Simulation summary

[MACE-MPA-0 (machine-learned potential)] ordered PdGe₀.₅Si₀.₅ [No. 11]: enthalpy of formation = -0.50 eV atom⁻¹
[GGA-PBEsol] TiN [No. 187], (112̄0) face, 7.2 Å film (remark: doubtful): maximum spin magnetic moment on a single atom = 0.200 Bohr magnetons
[SevenNet-0 (machine-learned potential)] CoNiCu₂ [No. 119]: enthalpy of formation = 0.10 eV atom⁻¹
[PET-OMAD-S (machine-learned potential)] ordered K₀.₅Na₀.₅H [No. 123]: modulus of rigidity (Hill average) = 13.10 GPa, VRH Young's modulus = 31.02 GPa, ΔE_mix vs. Fm3̄m NaH and Fm3̄m KH = 46.92 meV per atom, ν (Hill average) = 0.184, longitudinal sound velocity v_l (polycrystalline) = 4.818 km s⁻¹, v_t (polycrystal) = 2.999 km s⁻¹